{"formula": "La3MgAlS7", "sg": "P63", "case": "substitutional scandium impurity at the magnesium site (Sc_{Mg})", "xc": "r2SCAN with HSE06 band edges", "transition level above valence band (+1/0) [eV]": 2.67, "transition level below conduction band (+1/0) [eV]": 0.70}
{"formula": "BaSrVF6(10-10) surface", "sg": "P-31c", "case": "outermost layer Sr (out of SrVF2), subsurface 2 F, VF2 (out of SrVF2) and 2 F", "xc": "r2SCAN+U", "outer atoms move out from slab middle (Sr) [Å]": -0.18}
{"formula": "Y2WO6", "sg": "P212121", "case": "(010) surface, ending in Y over O", "xc": "DFT-r2SCAN", "outer atoms move out from slab middle (Y) [Å]": -1.35}
{"formula": "La3FeO7(101) surface", "sg": "Cmcm", "case": "outermost layer a half-occupied layer of O, subsurface O and O, from the bulk band edges", "xc": "DFT-HSE06", "ionization energy [eV]": 6.03}